DFT results

RPA+ on r²SCAN's orbitals gives diffusion of the Sn(Ga)-V(Ga) complex in GaN (gallium nitride) (q = -2) (remark: this method missed its lab check) a migration energy within the (0 0 1) plane of 2.44 eV.